Formula, Method, Remark, "Surface reaction energy ΔE, each adsorbate in its own cell [eV]"
conversion of ZnCl* + H* to Zn* + HCl* over the rhodium (111) surface, rev-vdW-DF2, this method puts whole depositions too far uphill, 1.28